Computed values

r²SCAN+rVV10 predicts that the reaction O-H* + RuCp2 → O-Ru(C5H5)* + CpH (RuCp2 = bis(cyclopentadienyl)ruthenium) on methyl-terminated amorphous SiO2 with residual OH (2.8 Si-CH3 and 1.4 OH per nm²), a model of SiOCH (1.45 nm² cell) (remark: not checked against measurements; one patch of a glass that a learned potential made; the slab may have a lower form) has a reaction energy (from the separated reactants to the adsorbed products) of 0.45 eV, a reaction energy (from the separated reactants to the separated products) of 2.08 eV and a desorption energy of the gaseous product of 1.64 eV. TASK on r²SCAN+rVV10 geometries gives a tetragonal PbTiO3(001) film (space group P4mm) between two short-circuited SrO-terminated SrNbO3(001) electrodes (17 cation planes thick, ending in TiO2, cubic perovskite SrNbO3 strained to fit the film, abrupt single-domain model) (remark: the same calculation in HSE06 missed its lab check; sensitive to the k-mesh; carriers spilled into the film in r2SCAN+rVV10, so barriers and fields reflect a pinned band edge, not the interface) an electron barrier (interface that the polarization points away from) of 0.00 eV, an electron barrier (interface that the polarization points toward) of -0.50 eV, a hole barrier (interface that the polarization points away from) of 2.42 eV and a hole barrier (interface that the polarization points toward) of 2.91 eV. PBEsol predicts that (La + V)-doped rutile TiO2 (8-f.u. cell, Ti sites substituted with 1 La and 1 V) (lowest arrangement found, stress-free, space group P1, the ideal rutile cell's axes a ≤ b) (remark: not checked against measurements; the rutile cell is partly reconstructed; the cell is polar, so this may be a frozen ferroelectric's response; undoped rutile TiO2 comes out much too soft; includes local shifts around the defects) has an ionic polarization from formal charges of 17.6 μC/cm². harmonic transition-state theory on rev-vdW-DF2 gives the splitting of adsorbed PH2 into adsorbed PH and one hydrogen adatom on the silicon-terminated (10-11) plane of hexagonal MoSi2 (remark: this method missed its lab check on barriers; the surface itself rearranges; the saddle is mainly another motion than the bond's breaking) a log10 of the forward rate constant in s⁻¹ (200 °C) of 5.6, a log10 of the forward rate constant in s⁻¹ (300 °C) of 7.0 and a log10 of the forward rate constant in s⁻¹ (400 °C) of 7.9. BEEF-vdW on rev-vdW-DF2 geometries gives an ordered monolayer of the carboxylic acid C19H38O2 (R-COOH → RCOO* + ½ H2, R = octadecyl) on unmodified tungsten (110) (3.54 molecules per nm², 1 per cell) (remark: this kind of calculation missed its lab check; such changes were mostly too negative; a carboxylate has bent over, and binds through its carbon too) a change in work function on coating of -0.99 eV. HISS gives the H2O/2OH defect from one additional water molecule in amorphous In-Ga-Zn-O (cation composition 1:1:4) (at a site beside a void where it rests at charge 0 as two hydroxyls, with O bonded to Zn at 1.97 Å, Zn at 1.98 Å, Zn at 2.00 Å, and O bonded to Zn at 1.88 Å, Zn at 2.10 Å, Ga at 2.14 Å) (remark: a learned potential made the glass; not checked against measurements, and a related check on crystals missed; one site in one model; includes a lasting rearrangement of the glass) an energy as two hydroxyls less that as the whole molecule of -0.32 eV. DD-r²SCAN gives a H interstitial defect neighboring a H interstitial defect in m-HfO2 (net spin 1 μB at charge +1 and 0 μB at charge 0, in a metastable form at charge +1) (remark: one charge is never the lowest (negative U); one vibration describes it poorly; the host also self-traps holes; from an extrapolated curve; such barriers missed their lab check, and real ones can be far lower) a classical capture barrier from the configuration-coordinate curves (hole capture at charge 0) of 0.03 eV. ωB97M-V//ωB97X-D3(BJ) gives the gas-phase ion-pair formation e⁻ + CF3OCF=CF2 → CF3OCFCF⁺ + F⁻ + e⁻ (parent molecule: perfluoro(methyl vinyl ether)) (remark: not checked against measurements; a ground state's spin is unsure) a thermochemical threshold energy at 0 K of 11.62 eV. LDA on r²SCAN+rVV10 geometries gives a free-standing (001) film of 6 cation layers cut from polar orthorhombic (Pca21) Hf0.5Zr0.5O2 (polar axis c, Hf and Zr in alternate planes, 1×2 cell, with 2 × (OH⁻ added on the positive face and H⁺ added on the negative face), doped with 1 Sr for Hf and 1 O vacancy per 53 Å² cell, dopants in the middle layers) (remark: not checked against measurements; the doped film is only metastable; sensitive to the arrangement of H; its sign can depend on which middle layer the dopants took) a change on doping in the vacuum-level step (polarization's positive face minus polarization's negative face) of -0.42 eV. RPBE predicts that interstitial O at the Σ7 (321)[-111] symmetric tilt grain boundary in CsCl-type NiAl (one solute atom per 0.92 nm²) (remark: not checked against measurements) has a Rice-Wang change in the work of separation per solute atom (negative if embrittling) (solute at its most stable site on either fracture surface) of -1.47 eV. HSE06 ΔSCF on r²SCAN+rVV10 geometries predicts that a surface O atom (bonded to O and 2 Al; 1.9 Å below the adsorbate-free surface's top heavy atom) beside reacted XeF2 (split into Xe (with no bond to the surface) and 2 × F (on Al)) on amorphous Al2O3 with 7.2 OH per nm² (coverage 0.90 per nm²) (remark: its lab check passed, but had no case like this; one small patch, and a learned potential made the glass; the surface is metastable, as it has a lower form; other products may be lower; less sure, as electrons probably drifted into a level that the hole pulls down) has a core-level O 1s binding energy (from the vacuum level of the adsorbate-free surface, calibrated to one measured line) of 538.84 eV and a core-level O 1s binding-energy shift (relative to the substrate's own line) of 2.85 eV. RPBE//rev-vdW-DF2 gives Co(CO)2(NO)* → Co(CO)2* + NO* on Co/Si-terminated CoSi(100) (remark: this method puts whole depositions too far uphill) a reaction energy (each species adsorbed separately) of -0.14 eV. PW6B95-D3(BJ)//ωB97X-D3(BJ) gives the reactant complex of the gas-phase reaction Al(CH3CH(CH3)O)(CH3)2 + Si(CH3)(OSiH3)3 → Al(CH3)3 + Si(OSiH3)3(OCH(CH3)2) (singlet; second reactant: a molecular model of a methyl; surface modeled: a low-k organosilicate) (remark: not checked against measurements) an enthalpy at 298 K relative to the separated reactants of -93.5 kJ/mol. optB88-vdW//rev-vdW-DF2 gives the reaction TiCpNCl2* → TiCpNCl* + Cl* on N/Ti-terminated TiN(100) (remark: the same calculation in rev-vdW-DF2 missed its lab check) an activation barrier from the adsorbed reactant of 0.54 eV. PBEsol gives wurtzite ZnO with Cd on 4.17% of the cation sites (stress-free, one quasi-random Zn46Cd2O48 cell, single domain) (remark: not checked against measurements) a piezoelectric constant e33 of 1.26 C/m², a piezoelectric constant e31 of -0.65 C/m², a piezoelectric constant e15 of -0.50 C/m² and a piezoelectric constant e31,f of a clamped film of -1.30 C/m². harmonic transition-state theory on optB88-vdW//rev-vdW-DF2 predicts that CH3(ads) → CH2(ads) + H(ads) on Si-terminated tetragonal WSi2(112) (remark: the same calculation in rev-vdW-DF2 missed its lab check on barriers; the surface itself rearranges) has a log10 of the forward rate constant in s⁻¹ (200 °C) of -3.7, a log10 of the forward rate constant in s⁻¹ (300 °C) of -0.9, a log10 of the forward rate constant in s⁻¹ (400 °C) of 1.1 and a log10 of the backward rate constant in s⁻¹ (300 °C, per site at unit coverages) of 2.9. a collision-limit estimate on ωB97M(2)//PBE0-D3(BJ) with Lindemann falloff gives the gas-phase reaction SiI3N(CH3)2 → SiI2N(CH3)2 + I (remark: not checked against measurements) a log10 of an upper bound on the rate constant in s⁻¹ (300 °C, in 100 Pa of N2) of -9.1. HSE06 on r²SCAN geometries predicts that a Zn atom (bonded to 4 O; 3.92 Å from the defect) at an O vacancy (charge +2; the missing O was bonded to 2 In and 2 Zn; nearest metals In at 2.0 Å, Zn at 2.4 Å, In at 2.5 Å, Zn at 3.2 Å and Zn at 3.3 Å) in amorphous In-Ga-Zn oxide (In:Ga:Zn = 1:1:2) (remark: such values missed their lab check; a learned potential made the glass; includes a lasting rearrangement of the glass) has a quadrupole coupling C_Q of ⁶⁷Zn of -33.9 MHz. HISS predicts that interstitial O atom in the vicinity of the a-Al2O3/a-InGaZn4O7 interface (1.4 Å into the amorphous Al2O3 from interface 2, bonded to 2 Al + 1 In at charge +1, bonded to 2 Al + 1 In at charge -2) (remark: one site in one model; the defect moves or rebonds away from this site; its depth differs with its charge; the same calculation in HSE06 missed its lab check) has an effective correlation energy U (charge 0) of 1.08 eV and an effective correlation energy U (charge -1) of -0.80 eV. scalar-relativistic r²SCAN predicts that the oxygen–antimony neutral-atom pair in isolation (lowest electronic state found, relative to the separate atoms) (remark: not checked against measurements) has an interaction energy (1.1 Å apart) of 39.75 eV, an interaction energy (1.2 Å apart) of 21.51 eV, an interaction energy (1.3 Å apart) of 10.12 eV, an interaction energy (1.4 Å apart) of 3.249 eV, an interaction energy (1.5 Å apart) of -0.732 eV and an interaction energy (1.6 Å apart) of -2.885 eV. r²SCAN with spin–orbit coupling + Boltzmann transport with a constant mean free path gives YNb6Sn6 (space group P6/mmm) (r2SCAN structure) (remark: the same calculation in r2SCAN missed its lab check) an ordinary weak-field Hall coefficient at 295 K (negative if electron-like) (field along a) of -6.94 ×10⁻¹⁰ m³/C, an ordinary weak-field Hall coefficient at 295 K (negative if electron-like) (field along c) of 19.1 ×10⁻¹⁰ m³/C and an ordinary weak-field Hall coefficient at 295 K (negative if electron-like) (averaged over directions) of 1.74 ×10⁻¹⁰ m³/C. LAK + Boltzmann transport with a constant relaxation time gives CaRh3B2 (space group P6/mmm) (r2SCAN structure) (remark: the same calculation in r2SCAN missed its lab check on Hall coefficients for a constant mean free path; a component's sign depends on the scattering that is assumed) an ordinary weak-field Hall coefficient at 295 K (negative if electron-like) (field along a) of 4.07 ×10⁻¹⁰ m³/C, an ordinary weak-field Hall coefficient at 295 K (negative if electron-like) (field along c) of 4.18 ×10⁻¹⁰ m³/C and an ordinary weak-field Hall coefficient at 295 K (negative if electron-like) (averaged over directions) of 4.11 ×10⁻¹⁰ m³/C. HSE06 predicts that a V_O–N complex (2 N in place of 2 O next to the vacancy) near the a-SiO2/a-InGaZnO4 interface in model 2 (6.6 Å into the amorphous InGaZnO4 from interface 1) (remark: one site in one model; shallow levels aren't counted; the defect moves or rebonds away from this site; includes a wider rearrangement of the stack) has a stable charge with the Fermi level at the VBM of amorphous InGaZnO4 of 4 e and a stable charge with the Fermi level at the CBM of amorphous InGaZnO4 of 2 e. PBEsol + transition-state theory with r²SCAN vibrations predicts that tetragonal CuAl2 (space group No. 140) (0.2 at.% excess Cu) (remark: the same calculation in r2SCAN missed its lab check on diffusion in compounds; a lower path may exist) has a Arrhenius activation energy at 300 °C of the net-transport (not tracer) diffusivity of Al (in the basal plane) of 1.66 eV, a log10 of the net-transport (not tracer) diffusivity of Al in cm²/s at 100 °C (in the basal plane) of -25.0, a log10 of the net-transport (not tracer) diffusivity of Al in cm²/s at 300 °C (in the basal plane) of -17.2 and a log10 of the net-transport (not tracer) diffusivity of Al in cm²/s at 400 °C (in the basal plane) of -15.0.